Computed values

Crystal  Symmetry  System  Theory  Result
(100) rhodium(III) oxide surface  #60  7.2 Å film  rev-vdW-DF2  ionization energy 4.92 eV
(010) Bi2 O4 Zn1 surface  #12  8.5 Å film  HSE  theoretical bandgap energy 3.17 eV
Zr6PdSe2  -  (10-10) film, about 13 Å thick (on the ordered crystal's own axes), with Sn for the outermost Zr  HISS  theoretical bandgap energy 0.00 eV
Co4 In5 Ni1  #123  -  MACE-MPA-0 (machine-learned potential)  average volume per atom 15.3 Å³/atom